Computed values

Task: estimate the PBEsol at r²SCAN's lattice result for a complex of a C atom occupying an As lattice site and an As vacancy defect (C_As–Vac_As) in aluminum arsenide (charge state 0, Cs symmetry) (remark: the defect has a further local mode, which wasn't calculated).
Answer: mean distance from C to 3 Al neighbours (for the defect's C, 64-site cell, one k-point) 2.005 Å

Q: What does rev-vdW-DF2 give for HI adsorbed on Ir(111) with a precoverage of 7.8 CO nm⁻² (supercell area of 1.03 nm²) (remark: the layer rearranges into a higher form than its reference, and a lower one may exist; an adsorbed state may be short-lived)?
A: The shortest bond from adsorbate I to surface Ir is 2.78 Å and the I-H bond length within the adsorbate is 1.66 Å.

Q: What does rev-vdW-DF2 give for the band of the O-H stretch of hydrogen-bonded OH bonded to Si (the higher in wavenumber of 2 such; one mode per cell) at the reacting site after the step O-HfCl3* + HCOOH → O-HfCl2(O2CH)* + HCl (earlier: HfCl4 binds at O-H and loses Cl as HCl) on SiO2(101) (α-cristobalite, 4.9 single silanols/nm²) (1.6 nm² surface cell) (remark: such values missed their lab check in r2SCAN+rVV10; the product may have lower forms)?
A: The harmonic wavenumber is 3551 cm-1.

Q: What does G0W0 from r²SCAN + r²SCAN+rVV10 relaxation energies give for Si at an interstitial site (Si_i) in rhombohedral bismuth telluride (R-3m) (remark: a lower state may be missing; spin-orbit coupling matters here, and is left out; not converged with the cell's size; not checked against measurements)?
A: The transition level above valence band (+4/+2) is 0.26 eV.

Q: What does transition-state theory on HSE06-D3(BJ) on r²SCAN+rVV10 geometries give for one He atom on free-standing monolayer 1H-MoS2 with a hole of one ring (three Mo and three S columns) (remark: not checked against measurements; the empty sheet may be in a higher spin state; rough, by a factor of ten or more; no tunnelling)?
A: The log10 of the rate of crossing the barrier through the sheet in s⁻¹ (per opening, from the gas at 1 bar, 25 °C) is 8.1 and the log10 of the rate of crossing the barrier through the sheet in s⁻¹ (per opening, from the gas at 1 bar, 400 °C) is 8.0.

Q: What does PBEsol on HSE06 geometries give for a complex of a Hf atom occupying an Al lattice site and a Zn atom occupying an Al lattice site (Hf_Al–Zn_Al) in α-alumina (charge +1, spin 1/2, about C1 symmetry, nucleus: O with 4 Al at 1.86 to 1.99 Å, 2.4 Å from the atom with the most spin) (remark: HSE06, which gave the structure, may spread the hole too far)?
A: The isotropic ¹⁷O hyperfine coupling a is -6.87 MHz, the axial ¹⁷O hyperfine coupling b (A∥ = a + 2b) is -12.0 MHz, the quadrupole coupling eQVzz/h of ¹⁷O is 2.42 MHz and the net spin on the atom (in its Voronoi cell) is 0.074 electrons.

Task: estimate the transition-state theory with Eckart tunneling on r²SCAN-D4//ωB97X-D3(BJ) result for the gas-phase protolysis Ni(CH2CHCH2)Cp + CH3CH2OH → Ni(CH2CHCH2)(CH3CH2O) + CpH (remark: the same calculation in ωB97M-V missed its lab check on rates).
Answer: log10 of the rate constant in cm³ molecule⁻¹ s⁻¹ (100 °C, high-pressure limit) -26.6, log10 of the rate constant in cm³ molecule⁻¹ s⁻¹ (200 °C, high-pressure limit) -22.9, log10 of the rate constant in cm³ molecule⁻¹ s⁻¹ (300 °C, high-pressure limit) -21.1 and log10 of the rate constant in cm³ molecule⁻¹ s⁻¹ (400 °C, high-pressure limit) -20.0

Task: estimate the HSE06 result for interstitial hydrogen near the Al2O3/Ge(001) heterointerface (3.9 Å from interface 1 into the Ge, upper Ge(001)–Al2O3 interface, q = +1: bonded to 2 Ge, q = -1: bonded to 1 Ge) (remark: one site in one model).
Answer: net spin moment (charge state 0) 1 μB, length of the H atom's shortest bond, to Ge (charge state 0) 1.669 Å, intrinsic atomic orbital (IAO) charge of the H atom (charge state 0) -0.07 e and largest Hirshfeld spin of one atom, on Ge (charge state 0) 0.23 μB

Task: estimate the LAK on r²SCAN+rVV10 geometries result for Se-doped 2H-MoS2 (P63/mmc) with 2.08% of S sites substituted (7.7×10²⁰ cm⁻³) (layered bulk, periodic dopants (q = 0), undoped r2SCAN+rVV10 cell, w/o SOC) (remark: not checked against measurements).
Answer: shift of the valence band edge on doping (aligned at the host's cores) -0.001 eV, spectral weight kept by the valence band edge 100 %, share of the valence band edge on Se 0.5 %, shift of the conduction band edge on doping (aligned at the host's cores) -0.009 eV, spectral weight kept by the conduction band edge 99 % and share of the conduction band edge on Se 1.0 %

Q: What does r²SCAN + one-dimensional multiphonon theory with HSE06 coupling give for a complex of an As atom occupying a N lattice site and a F atom occupying a N lattice site (As_N–F_N) in gallium nitride (total magnetization (μB): 1 for q = +1, 0 for q = 0) (remark: one charge is never the lowest (negative U); from an extrapolated curve; such values missed their lab check badly, and real capture can be far faster)?
A: The direct multiphonon capture cross-section at 300 K (hole capture at charge 0) is 3.4e-16 cm².

Task: estimate the r²SCAN+rVV10//rev-vdW-DF2 result for the reaction Rh(acac)(cod)* → Rh(CH3C(O)CHC(CH2)O)(cod)* + H* on Rh(111) precovered with 11.4 Al per nm² (1.57 nm² cell, acac: acetylacetonate, cod: 1,5-cyclooctadiene) (remark: the same calculation in rev-vdW-DF2 missed its lab check on clean surfaces' barriers; the layer has a lower arrangement that the search missed; the surface itself rearranges; the search may have missed a lower arrangement of the layer; the slab's lower magnetic state isn't used).
Answer: energy of the transition state relative to the gas-phase reactant -3.21 eV

Task: estimate the r²SCAN with HSE06 band edges result for interstitial Al in HfZrO4 (P-1) (an ordered alloy) (remark: a lower state may be missing; a charge may not be stable; the host's gap may be too narrow; the carriers probably lie mostly on the host's atoms).
Answer: transition level above valence band (0/-1) 5.05 eV and transition level below conduction band (0/-1) 0.32 eV

Task: estimate the binary-encounter-Bethe (BEB) theory on G0W0 levels//ωB97X-D3(BJ) result for gaseous FeCl(CO)2 (name: dicarbonylchloroiron) (remark: not checked against measurements; a ground state's spin is unsure).
Answer: peak total electron-impact ionization cross section 13.2 Å² and electron energy at the peak of the ionization cross section 89 eV

Q: What does harmonic transition-state theory on RPBE//rev-vdW-DF2 give for the reaction RuCl2(CO)3* → RuCl(CO)3* + Cl* on Ru(0001) precovered with 23.6 B per nm² (1.02 nm² cell) (remark: the surface itself rearranges; the layer has a lower arrangement that the search missed; the saddle has no imaginary mode on a rigid slab; the search may have missed a lower arrangement of the layer; may be too fast, as any rise to the separated fragments isn't counted; further bonds break past the saddle)?
A: The log10 of the forward rate constant in s⁻¹ (200 °C) is 10.3, the log10 of the forward rate constant in s⁻¹ (300 °C) is 10.8 and the log10 of the forward rate constant in s⁻¹ (400 °C) is 11.1.

Q: What does r²SCAN ΔSCF give for a complex of a Ga atom occupying an Al lattice site and an Y atom occupying an Al lattice site (Ga_Al–Y_Al) in aluminum nitride (charge 0, atom: Ga with 4 N at 1.93 to 1.95 Å, part of the defect) (remark: such values missed their lab check, which had only other elements)?
A: The core-level Ga 2p binding-energy shift (relative to Ga on Al's site at charge 0) is -0.01 eV, the initial-state part of the Ga 2p shift (relative to Ga on Al's site at charge 0) is 0.03 eV and the final-state (screening) part of the Ga 2p shift (relative to Ga on Al's site at charge 0) is -0.04 eV.

Task: estimate the r²SCAN on r²SCAN+rVV10 geometries result for an O atom (bonded to Mo, and to Si of the surface; O-Mo 1.83 Å, O-surface Si 1.74 Å) of intact adsorbed MoO2Cl2 on Si(100)-p(2×2) (clean, buckled dimers) (θ = 0.85 nm⁻²) (remark: at best metastable, as a reacted form is lower; less sure, as electrons probably drifted into a level that the hole pulls down).
Answer: Bader charge of O (with the core hole, counting its charge) -0.83 e and adsorbate's gain of Bader electrons with the core hole (which overstates the charge transfer) 0.52

Q: What does RPBE on rescaled r²SCAN geometries give for an extra Br atom in amorphous WSi2 (mean over cells, without zero-point energy) (remark: not checked against measurements; leaves out a cell with no converged saddle; for H in metallic glasses such barriers are mostly above the measured ones; a learned potential made the glass)?
A: The activation energy of permeation (per atom, from Br2 gas) is 5.21 eV.

Task: estimate the PBEsol result for In hopping between interstitial positions in alpha-quartz germanium dioxide (P3_121) (path: the lowest for long-range travel along one line, charge +3) (remark: a rival form or path lies close; an unconfirmed saddle; not checked against measurements).
Answer: migration volume (positive if pressure raises the barrier) -2.0 Å³, slope of the migration barrier with tensile biaxial strain in the (001) plane 3 meV/%, slope of the migration barrier with tensile strain under uniaxial stress along [100] (minimum over orientations) -52 meV/% and slope of the migration barrier with tensile strain under uniaxial stress along [100] (maximum over orientations) 32 meV/%

Task: estimate the PBEsol on HSE06 geometries result for a complex of a P atom occupying a Si lattice site and a P atom occupying a Si lattice site (P_Si–P_Si) in sinoite (disilicon dinitride oxide) (charge -1, spin 1/2, about C1 symmetry, nucleus: Si with 1 O at 1.62 Å and 3 N at 1.71 to 1.74 Å, 2.63 Å from the atom with the most spin) (remark: this charge is never the stable one).
Answer: net spin on the atom (in its Voronoi cell) 0.021 electrons

Task: estimate the r²SCAN+rVV10 result for monoclinic P21/c Hf0.25Zr0.75O2 with 6.25% cation-site La doping and 1.56% of O sites vacant for charge compensation (stress-free, Zr23Hf7La2O63 SQS supercell, one configuration).
Answer: mean Born effective charge of La 4.33 e, mean Born effective charge of Zr 5.25 e, mean Born effective charge of Hf 5.21 e and mean Born effective charge of O -2.63 e

Task: estimate the LAK on r²SCAN geometries result for an O atom (bonded to 3 In and 1 Zn at 2.05 to 2.33 Å) in amorphous In-Zn oxide (In:Zn = 5:1) (defect-free, quenched sample 7) (remark: such values missed their lab check; a learned potential made the glass).
Answer: quadrupole coupling C_Q of ¹⁷O 1.64 MHz

Task: estimate the LDA result for a bilayer of WSiGeN4 (N-Ge-N-W-N-Si-N from the bottom) on MoSi2N4 in AbBcBbA CbBaBbC stacking (sites lettered from the bottom, anions in capitals, strained to a common lattice) (remark: not checked against measurements).
Answer: energy relative to AbBcBbA BaAcAaB stacking 38.97 meV per unit cell, interlayer spacing between the facing atomic planes 3.098 Å, electrostatic potential step (vacuum above minus below) 522.7 mV, interlayer shear mode of rigid layers 7.1 cm-1 and interlayer breathing mode of rigid layers 21.6 cm-1

Q: What does PBEsol on rescaled r²SCAN geometries give for I trapped at a vacancy of N in TaN (P-6m2) (I next to 6 Ta and 8 N, including the vacancy's formation, I taken from HI with release of H2, removed N referred to the pure element) (remark: not checked against measurements; the small cell strains the trapped impurity, raising its energy)?
A: The solution energy (without zero-point energy) is 12.16 eV and the solution energy (with zero-point energy from r2SCAN) is 12.20 eV.

Task: estimate the r²SCAN+rVV10 result for the ligand transfer F* + Al(CH3)3 → CH3* + AlF(CH3)2, which hands CH3 to a top Ga atom (originally bonded to 3 F and 2 O) on fluorinated β-Ga2O3(010) with 11.6 F/nm² (1.37 nm² supercell) (remark: this method missed its lab check on barriers; a bond has opened before the start, over an unknown barrier; a more strongly bound state lies off this path; the saddle may be that of another motion; the surface is metastable, as it has a lower form).
Answer: overall barrier (largest rise from any state to a later one, desorption included) 1.81 eV